{"compound": "Al16Fe3Pu4", "space_group": "P4/mmm", "method": "DFT (r2SCAN)", "absolute local spin moment on Pu including SOC [Bohr magnetons]": 4.69, "total spin mag. moment incl. SO coupling [μB per formula unit]": 0.98}
{"compound": "CdCa2P2", "space_group": "Cmc2_1", "system": "neutral P-site vacancy (V_P), lattice site 4a (0 0.18 0.76), μ_P at the P-rich limit", "method": "DFT (r2SCAN)", "formation energy before relaxation [eV]": 3.33}
{"compound": "Rb2CuTaSe4", "space_group": "Fddd", "system": "interstitial Se, in the growth that favours it most", "method": "r2SCAN+rVV10 with HSE06 band edges", "defect formation energy with E_F halfway between the VBM and CBM [eV]": 1.01}
{"compound": "Ga3Rh(1 0 0) surface", "space_group": "P4_2/mnm", "system": "half a layer of Ga termination above 2 Ga and Rh", "method": "DFT (r2SCAN)", "E_vac − E_F [eV]": 4.35}
{"compound": "Ti0.75Zr2.25Si", "space_group": "P4_2/n", "system": "disordered solid solution", "method": "DFT (r2SCAN)", "average sphere-integrated spin moment magnitude per Zr atom [Bohr magnetons]": 0.07, "average sphere-integrated spin moment magnitude per Ti atom [Bohr magnetons]": 0.46}
{"compound": "Ge2ON2", "space_group": "Cmc2_1", "system": "neutral O-site vacancy (V_O), O-rich limit", "method": "DFT (r2SCAN)", "defect formation enthalpy ΔH_f [eV]": 3.54}
{"compound": "Cs2PdSb2", "space_group": "Cmcm", "system": "(010) surface, ending in Cs over CsSb2, from the bulk band edges", "method": "hybrid DFT (HSE06)", "electron affinity [eV]": 1.39}
{"compound": "InSiTe", "space_group": "R-3m", "system": "O replacing Te (O_Te), at the defect's most favorable μ limit", "method": "r2SCAN+rVV10 with HSE06 band edges", "defect formation energy with E_F halfway between the VBM and CBM [eV]": 1.78}
{"compound": "α-P3N5", "space_group": "C2/c", "system": "Si replacing N (Si_N), Wyck. 8f, x/a = 0.14, y/b = 0.36, z/c = 0.9", "method": "DD-RSH-CAM", "acceptor level (-/0) above E_v [eV]": 2.53, "acceptor level (-/0) below E_c [eV]": 3.89}
{"compound": "CdGa4P4S", "space_group": "R3m", "system": "Sm on Cd's site", "method": "r2SCAN with HSE06 band edges", "remark": "4f levels left out", "donor level (0/+) above E_v [eV]": 2.34, "donor level (0/+) below E_c [eV]": 0.02}
{"compound": "GaInCa2N2(0 0 1) surface", "space_group": "P4mm", "system": "Ca termination above N and In and, on the other side, Ca termination above N and Ga", "method": "DFT (r2SCAN)", "average surface energy [J m⁻²]": 0.96, "mean tensile surface stress τ (in-plane average) [N/m]": 2.5}
{"compound": "GaCuOS", "space_group": "P2_1/c", "system": "self-trapped hole polaron", "method": "DFT (r2SCAN)", "remark": "no self-trapped carrier was found", "trapping energy [eV]": 0.00}